Simulation summary

Formula & Space group & System & Method & Remark & Surface energy [J/m2] \\
\hline
Fe$_3$NbO$_6$ & Cc & (21-1) face & r2SCAN & may be polar & 0.8 \\
lithium metagallate & Pna2$_1$ & (110) face & r2SCAN & may be polar & 1.6 \\
silver orthovanadate & I-42m & (213) face & r2SCAN & perhaps lowered by a distortion & 0.4 \\
V$_8$MoGe & P2/m & (112) face & r2SCAN & - & 2.4 \\